Calculated properties

Within r2SCAN meta-GGA, a nanosheet of ordered SnS0.5Se0.5 (remark: doubtful: the k-points may have missed a band edge, or a crossing of bands) is found to have an electron affinity of 3.02 eV.
A nanosheet of WTe2 was studied in PBE0@PBE, where its electron affinity equals 2.89 eV.
Within r2SCAN meta-GGA, a nanosheet of BiSbS3 is found to have an electron affinity of 5.02 eV.
Within DFT-LDA, a nanosheet of ordered W0.5Mo0.5Se2 is found to have an electron affinity of 3.90 eV.
A sheet of Ga3As2N (on the lattice of Ga3P2N) was studied in r2SCAN meta-GGA, where its electron affinity equals 3.63 eV.
Within optB88-vdW, a sheet of Sb2Se3 is found to have an electron affinity of 5.27 eV.
Within HSE03, a nanosheet of PtSSe (remark: doubtful) is found to have an electron affinity of 4.69 eV.
Within DFT-LDA, a sheet of GeTaVS6 (+1.5% uniaxial strain in its plane, at right angles to a shortest lattice vector) is found to have an electron affinity of 5.60 eV.
Within DFT (PBEsol), a nanosheet of CdBr2 (cell parameters taken from HgBr2) is found to have an electron affinity of 4.05 eV.
Within DFT (PBE), a nanosheet of BP is found to have an electron affinity of 4.23 eV.
Within BLYP, a nanosheet of TiSTe (uniaxial strain εxx = +1%, x ∥ shortest lattice vector) (remark: doubtful) is found to have an electron affinity of 4.65 eV.
A nanosheet of ordered Hf0.5Zr0.5S2 (+1.5% equibiaxial in-plane strain) was studied in PBE0@PBE, where its electron affinity equals 4.34 eV.